Calculated properties

## La5Ni2Sb (Fmmm), Sn substituting for Sb, 1 in 4
PET-OMat-S (machine-learned potential) results
ΔE$_{sub}$: 0.6 eV

## carborundum, $\mathrm{P_{Si}}$ in a sheet, 4.17% P
TASK results
electron affinity: 2.1 eV

## RaCd$_2$P$_2$ (P$\bar{3}$m1, #164)
GGA-PBEsol results
calculated energy gap: 0.5 eV

## beta-Cr2N (P-31m)
LDA results
remark: doubtful: it includes the strain energy of another functional's geometry
E$_f$: -0.7 eV atom⁻¹
experimental value: formation enthalpy -131.8 kJ/mol, or -0.4553 eV/atom (298.15 K)

## YCuSTe (P21/c)
r²SCAN+SOC results
average volume per atom: 22 Å³/atom

## Mn$_2$GeS$_4$ (Fd$\bar{3}$m, #227), neutral $\mathrm{Ge_{Mn}}$, 28-atom cell, from the pure elements
HSE results
remark: doubtful: it includes the strain energy of another functional's geometry
formation energy: 2.3 eV

## Sr$_2$PtZn (P2$_1$/m, #11)
HSE results
remark: doubtful: it includes the strain energy of another functional's geometry
E$_f$: -0.6 eV atom⁻¹

## Cd$_2$HgSTe$_2$ (I$\bar{4}$m2, #119), neutral $\mathrm{Hg_{S}}$, 30-atom cell
HISS results
calculated largest E$_g$ near the Fermi energy: 0.720 eV
calculated E$_{gap}$ (HOMO-LUMO): 0.355 eV
net spin magnetisation per cell: 2 Bohr magnetons
highest spin magnetic moment among all atomic sites: 0.198 Bohr magnetons